With r²SCAN, we obtain for Ba₂Ag₂SeTeBr₂ (P4mm, no. 99) a hole mass (harmonic mean over directions) of 0.802 m_e.
With Stillinger-Weber (force field), we obtain for ordered Cd₀.₂₅Zn₀.₇₅Te₀.₇₅S₀.₂₅ (Amm2, no. 38) a bulk modulus of 59 GPa.